When Ag₂Sc₄O₇ in P6₃/mmc is calculated with r2SCAN+rVV10, the enthalpy of formation is -3.0 eV atom⁻¹.
When YThB₅ in P1̄ (no spin) is calculated with DFT-r2SCAN, the mass density is 6.75 g cm⁻³, the cohesive energy (E_coh) is 6.46 eV atom⁻¹ and the DOS at the Fermi level is 0.242 per eV per atom.
When the (100) surface of CuNOF4 in I4cm is calculated with r2SCAN+U+rVV10, the surface energy γ is 0.3 J/m².
We ran DFT-r2SCAN on LiBeSb in F-43m and found that its theoretical E_gap is 1.3 eV.
We ran DFT-PBEsol on Mg₃Zr₄N₇ in I4/mmm and found that its enthalpy of formation is -1.5 eV atom⁻¹.
We ran DFT-r2SCAN on Ta2Zn3Al14Si in R-3m and found that its cell volume per atom is 16 A^3/atom.
When Ra₂YBiO₆ in Fm3̄m (temperature: 900, bands: hse06, carriers: electrons, doping: 19) is calculated with strained cells' stresses (r2SCAN), the AMSET input longitudinal modulus is 227 GPa.
When Sn₄WO₁₁ in P2₁/c is calculated with DFT-r2SCAN, the bulk elastic modulus is 163 GPa.